First-principles data

## AlFeCr2 in F-43m
r2SCAN results
⟨V_Bader⟩(Cr): 12.8 Å3
⟨V_Bader⟩(Fe): 16.1 Å3
⟨V_Bader⟩(Al): 8.8 Å3

## Cs2Ge2Se5 in C2/c
r²SCAN+rVV10 results
⟨V_Bader⟩(Cs): 39.5 Å3
⟨V_Bader⟩(Ge): 15.6 Å3
⟨V_Bader⟩(Se): 40.4 Å3

## Sn6Nb6Hf in P6/mmm
r2SCAN results
⟨V_Bader⟩(Hf): 18.2 Å3
⟨V_Bader⟩(Nb): 16.9 Å3
⟨V_Bader⟩(Sn): 25.4 Å3

## PtIrNi2 in R-3m
r2SCAN results
⟨V_Bader⟩(Ni): 10.4 Å3
⟨V_Bader⟩(Ir): 15.3 Å3
⟨V_Bader⟩(Pt): 15.9 Å3

## InZnSr in Pnma
r2SCAN results
⟨V_Bader⟩(Sr): 20.8 Å3
⟨V_Bader⟩(Zn): 25.3 Å3
⟨V_Bader⟩(In): 33.4 Å3

## Y4Ti3GeO14 in R-3m
r2SCAN results
⟨V_Bader⟩(Y): 12.1 Å3
⟨V_Bader⟩(Ti): 6.8 Å3
⟨V_Bader⟩(Ge): 6.2 Å3
⟨V_Bader⟩(O): 12.8 Å3

## Ni4BaSb12 in Im-3
r2SCAN results
⟨V_Bader⟩(Ba): 25.2 Å3
⟨V_Bader⟩(Ni): 14.4 Å3
⟨V_Bader⟩(Sb): 26.8 Å3

## Ba3SrMo4O16 in P1
r2SCAN results
⟨V_Bader⟩(Ba): 23.6 Å3
⟨V_Bader⟩(Sr): 17.2 Å3
⟨V_Bader⟩(Mo): 10.4 Å3
⟨V_Bader⟩(O): 16.2 Å3

## PtFeBa2O6 in R-3m
r²SCAN+U results
⟨V_Bader⟩(Ba): 22.0 Å3
⟨V_Bader⟩(Fe): 7.4 Å3
⟨V_Bader⟩(Pt): 11.4 Å3
⟨V_Bader⟩(O): 12.4 Å3

## Mo6ZrRb8O24 in C2/m
r2SCAN results
⟨V_Bader⟩(Rb): 25.6 Å3
⟨V_Bader⟩(Zr): 10.3 Å3
⟨V_Bader⟩(Mo): 11.2 Å3
⟨V_Bader⟩(O): 18.0 Å3

## InGaGeF6 in P3m1
r²SCAN+rVV10 results
⟨V_Bader⟩(In): 29.9 Å3
⟨V_Bader⟩(Ga): 6.6 Å3
⟨V_Bader⟩(Ge): 18.0 Å3
⟨V_Bader⟩(F): 15.0 Å3

## BiHfMg14 in P-6m2
r2SCAN results
⟨V_Bader⟩(Mg): 16.4 Å3
⟨V_Bader⟩(Hf): 81.0 Å3
⟨V_Bader⟩(Bi): 52.0 Å3

## Ni5Co in Cmmm
r2SCAN results
⟨V_Bader⟩(Co): 10.2 Å3
⟨V_Bader⟩(Ni): 10.6 Å3

## Eu2Pt3Sn5 in Cmc21
r2SCAN results
⟨V_Bader⟩(Eu): 19.1 Å3
⟨V_Bader⟩(Pt): 25.6 Å3
⟨V_Bader⟩(Sn): 22.1 Å3

## Mn2Na2Cl3F3 in R32
r²SCAN+U results
⟨V_Bader⟩(Na): 10.0 Å3
⟨V_Bader⟩(Mn): 10.5 Å3
⟨V_Bader⟩(Cl): 30.0 Å3
⟨V_Bader⟩(F): 16.7 Å3

## Zn5Ni6Fe in Cmmm
r2SCAN results
⟨V_Bader⟩(Fe): 10.7 Å3
⟨V_Bader⟩(Ni): 12.0 Å3
⟨V_Bader⟩(Zn): 11.1 Å3